| compound | case | theory | remark | result |
|---|---|---|---|---|
| zero-bias junction of FE Hf0.5Zr0.5O2(001) (Pca2_1) with N-terminated TiN(111) on both sides | 4 cation planes thick, ordered alloy, rock-salt TiN strained to fit the film, abrupt single-domain model, polarization counted from cubic fluorite, polarity named as it started, at the interface that the polarization points toward | r²SCAN+rVV10 | not checked against measurements; the film didn't stay uniform, so its phase and any polarization are only the starting ones; an electrode reconstructed; the film reconstructed here | out-of-plane separation Δz between the film's outermost cations and the electrode's terminating plane 2.07 Å; buckling Δz of the first electrode plane 0.13 Å; total Bader charge in the interface-side half of the electrode slab -3.83 e/nm²; average net Bader charge of the outermost O in the film -1.26 e; largest outward offset of the film's O from its terminal cation layer 0.45 Å |
| short-circuited Ru(0001)/HfO2(111)/Ru(0001) capacitor with a polar Pca2_1 film | 6 cation planes thick, hcp Ru strained to fit the film, abrupt single-domain model, polarization counted from cubic fluorite, with 1/2 O removed and 1/2 F added for each outermost cation at its top interface, polarized toward the top interface, at the interface that the polarization points away from | r²SCAN+rVV10 | not checked against measurements | out-of-plane separation Δz between the film's outermost cations and the electrode's terminating plane 2.90 Å; buckling Δz of the first electrode plane 0.14 Å; total Bader charge in the interface-side half of the electrode slab 1.27 e/nm²; average net Bader charge of the outermost O in the film -1.24 e; largest outward offset of the film's O from its terminal cation layer 0.98 Å |
| metal-ferroelectric-metal stack of (001)-oriented P4mm PbZr0.5Ti0.5O3 and Al(001) electrodes at zero bias | 16 cation planes thick, ending in (Zr,Ti)O2 below and PbO above, ordered alloy, fcc Al strained to fit the film, abrupt single-domain model, polarized toward the top interface, at the interface that the polarization points toward | r²SCAN+rVV10 | not checked against measurements; an electrode reconstructed | out-of-plane separation Δz between the film's outermost cations and the electrode's terminating plane 2.14 Å; buckling Δz of the first electrode plane 1.44 Å; total Bader charge in the interface-side half of the electrode slab 1.94 e/nm²; average net Bader charge of the outermost O in the film -1.30 e; largest outward offset of the film's O from its terminal cation layer -0.70 Å |
| a shorted capacitor of tetragonal (P4mm) BaTiO3 (001) between Pt(001) electrodes | 17 cation planes thick, ending in BaO, fcc Pt strained to fit the film, abrupt single-domain model, with Ca in place of all the outermost cations at its top interface, polarized away from the top interface, reached by spontaneous reversal from the opposite polarity, at the interface that the polarization points away from | r²SCAN+rVV10 | not checked against measurements | out-of-plane separation Δz between the film's outermost cations and the electrode's terminating plane 2.65 Å; buckling Δz of the first electrode plane 0.33 Å; total Bader charge in the interface-side half of the electrode slab -0.08 e/nm²; average net Bader charge of the outermost O in the film -1.15 e; largest outward offset of the film's O from its terminal cation layer 0.47 Å |
| zero-bias junction of FE HfO2(001) (Pca2_1) with Ti-terminated TiN(111) on both sides | 8 cation planes thick, rock-salt TiN strained to fit the film, abrupt single-domain model, polarization counted from cubic fluorite, with 1 O added for each outermost cation at its top interface, polarized toward the top interface, at the interface that the polarization points toward | r²SCAN+rVV10 | not checked against measurements | out-of-plane separation Δz between the film's outermost cations and the electrode's terminating plane 2.77 Å; buckling Δz of the first electrode plane 0.26 Å; total Bader charge in the interface-side half of the electrode slab 8.96 e/nm²; average net Bader charge of the outermost O in the film -1.32 e; largest outward offset of the film's O from its terminal cation layer 1.61 Å |
| metal-ferroelectric-metal stack of (001)-oriented P4mm KNbO3 and Ir(001) electrodes at zero bias | 16 cation planes thick, ending in NbO2 below and KO above, fcc Ir strained to fit the film, abrupt single-domain model, polarized toward the top interface, at the interface that the polarization points toward | r²SCAN+rVV10 | not checked against measurements | out-of-plane separation Δz between the film's outermost cations and the electrode's terminating plane 2.64 Å; buckling Δz of the first electrode plane 0.25 Å; total Bader charge in the interface-side half of the electrode slab 0.49 e/nm²; average net Bader charge of the outermost O in the film -1.11 e; largest outward offset of the film's O from its terminal cation layer 0.25 Å |
| short-circuited Ru(0001)/Hf0.5Zr0.5O2(111)/Ru(0001) capacitor with a polar Pca2_1 film | 6 cation planes thick, ordered alloy, hcp Ru strained to fit the film, abrupt single-domain model, polarization counted from cubic fluorite, with Pt in place of the metal of the electrode's first plane at its top interface, polarized away from the top interface, at the interface that the polarization points away from | r²SCAN+rVV10 | not checked against measurements | out-of-plane separation Δz between the film's outermost cations and the electrode's terminating plane 3.10 Å; buckling Δz of the first electrode plane 0.10 Å; total Bader charge in the interface-side half of the electrode slab 0.58 e/nm²; average net Bader charge of the outermost O in the film -1.23 e; largest outward offset of the film's O from its terminal cation layer 1.11 Å |
| short-circuited Pt(111)/wurtzite Al0.67Sc0.33N(0001)/Pt(111) capacitor | 8 cation planes thick, ordered alloy with zigzag chains of the rarer cation, fcc Pt strained to fit the film, abrupt single-domain model, with Ti in place of the metal of the electrode's first plane at its top interface, polarized away from the top interface, at the interface that the polarization points toward | r²SCAN+rVV10 | not checked against measurements; an electrode reconstructed | out-of-plane separation Δz between the film's outermost cations and the electrode's terminating plane 2.40 Å; buckling Δz of the first electrode plane 0.09 Å; total Bader charge in the interface-side half of the electrode slab -5.89 e/nm²; average net Bader charge of the outermost N in the film -2.18 e; largest outward offset of the film's N from its terminal cation layer -0.51 Å |
| short-circuited Mo(110)/ZrO2(001)/Mo(110) capacitor with a polar Pca2_1 film | 8 cation planes thick, bcc Mo strained to fit the film, abrupt single-domain model, polarization counted from cubic fluorite, with 1/2 H added for each outermost cation at its top interface, polarized away from the top interface, at the interface that the polarization points toward | r²SCAN+rVV10 | not checked against measurements; the film reconstructed here | out-of-plane separation Δz between the film's outermost cations and the electrode's terminating plane 2.57 Å; buckling Δz of the first electrode plane 0.33 Å; total Bader charge in the interface-side half of the electrode slab 0.43 e/nm²; average net Bader charge of the outermost O in the film -1.26 e; largest outward offset of the film's O from its terminal cation layer 1.13 Å |
| metal-ferroelectric-metal stack of (111)-oriented Pca2_1 Hf0.5Zr0.5O2 and Pt(111) electrodes at zero bias | 6 cation planes thick, ordered alloy, fcc Pt strained to fit the film, abrupt single-domain model, polarization counted from cubic fluorite, with 1/2 O added for each outermost cation at its top interface, polarized toward the top interface, at the interface that the polarization points toward | r²SCAN+rVV10 | not checked against measurements; an electrode reconstructed; the film became distorted at an interface; the film reconstructed here | out-of-plane separation Δz between the film's outermost cations and the electrode's terminating plane 3.09 Å; buckling Δz of the first electrode plane 0.19 Å; total Bader charge in the interface-side half of the electrode slab 1.78 e/nm²; average net Bader charge of the outermost O in the film -1.18 e; largest outward offset of the film's O from its terminal cation layer 1.23 Å |
| (0001)-oriented wurtzite-type Al0.67Sc0.33N between Ru(0001) electrodes at zero bias | 8 cation planes thick, ordered alloy with zigzag chains of the rarer cation, hcp Ru strained to fit the film, abrupt single-domain model, with 2/3 N added for each outermost cation at its top interface, polarized toward the top interface, at the interface that the polarization points away from | r²SCAN+rVV10 | not checked against measurements | out-of-plane separation Δz between the film's outermost cations and the electrode's terminating plane 2.56 Å; buckling Δz of the first electrode plane 0.22 Å; total Bader charge in the interface-side half of the electrode slab 2.07 e/nm²; average net Bader charge of the outermost N in the film -1.92 e; largest outward offset of the film's N from its terminal cation layer 0.83 Å |
| metal-ferroelectric-metal stack of (111)-oriented Pca2_1 ZrO2 and Cr(111) electrodes at zero bias | 6 cation planes thick, bcc Cr strained to fit the film, abrupt single-domain model, polarization counted from cubic fluorite, at the interface that the polarization points toward | r²SCAN+rVV10 | not checked against measurements; the electrode is strained by up to 6.5%; an electrode reconstructed | out-of-plane separation Δz between the film's outermost cations and the electrode's terminating plane 2.40 Å; buckling Δz of the first electrode plane 0.08 Å; total Bader charge in the interface-side half of the electrode slab 0.38 e/nm²; average net Bader charge of the outermost O in the film -1.34 e; largest outward offset of the film's O from its terminal cation layer 1.08 Å |
| a shorted capacitor of tetragonal (P4mm) KNbO3 (001) between Ir-ended IrAl(001) electrodes | 16 cation planes thick, ending in NbO2 below and KO above, CsCl-type IrAl strained to fit the film, abrupt single-domain model, polarized toward the top interface, reached by spontaneous reversal from the opposite polarity, at the interface that the polarization points toward | r²SCAN+rVV10 | not checked against measurements; the electrode is strained by up to 6.1% | out-of-plane separation Δz between the film's outermost cations and the electrode's terminating plane 2.56 Å; buckling Δz of the first electrode plane 0.22 Å; total Bader charge in the interface-side half of the electrode slab 0.25 e/nm²; average net Bader charge of the outermost O in the film -1.12 e; largest outward offset of the film's O from its terminal cation layer 0.26 Å |
| zero-bias junction of FE Hf0.5Zr0.5O2(001) (Pca2_1) with Ta-terminated TaN(111) on both sides | 8 cation planes thick, ordered alloy, rock-salt TaN strained to fit the film, abrupt single-domain model, polarization counted from cubic fluorite, with 1/2 O added for each outermost cation at its top interface, polarized away from the top interface, at the interface that the polarization points away from | r²SCAN+rVV10 | not checked against measurements; an electrode reconstructed | out-of-plane separation Δz between the film's outermost cations and the electrode's terminating plane 2.92 Å; buckling Δz of the first electrode plane 0.23 Å; total Bader charge in the interface-side half of the electrode slab 8.93 e/nm²; average net Bader charge of the outermost O in the film -1.34 e; largest outward offset of the film's O from its terminal cation layer 1.70 Å |
| metal-ferroelectric-metal stack of (001)-oriented P4mm PbTiO3 and Pt(001) electrodes at zero bias | 17 cation planes thick, ending in TiO2, fcc Pt strained to fit the film, abrupt single-domain model, with Al in place of all the outermost cations at its top interface, polarized toward the top interface, at the interface that the polarization points toward | r²SCAN+rVV10 | not checked against measurements | out-of-plane separation Δz between the film's outermost cations and the electrode's terminating plane 2.20 Å; buckling Δz of the first electrode plane 0.00 Å; total Bader charge in the interface-side half of the electrode slab -0.45 e/nm²; average net Bader charge of the outermost O in the film -1.40 e; largest outward offset of the film's O from its terminal cation layer -0.05 Å |
| wurtzite-phase GaN(0001) capacitor with SrO-terminated SrNbO3(001) top and bottom electrodes shorted together | 8 cation planes thick, cubic perovskite SrNbO3 strained to fit the film, abrupt single-domain model, at the interface that the polarization points toward | r²SCAN+rVV10 | not checked against measurements; an electrode reconstructed | out-of-plane separation Δz between the film's outermost cations and the electrode's terminating plane 3.34 Å; buckling Δz of the first electrode plane 0.27 Å; total Bader charge in the interface-side half of the electrode slab 2.39 e/nm²; average net Bader charge of the outermost N in the film -1.58 e; largest outward offset of the film's N from its terminal cation layer -0.56 Å |